## Sr2CaWO6 (space group P21/c), (001) surface, against: GaN
band alignment (HSE06, as a correction to r2SCAN) results
remark: from the mean of two faces 1.3 eV apart; about 0.9 eV less on a face of like energy
minimum carrier injection barrier from GaN at the lowest-energy surface in HSE06: -0.23 eV

## tetragonal CaSnF6 (space group P42/m)
rev-vdW-DF2 results
net spin moment: 0.00 Bohr magnetons per atom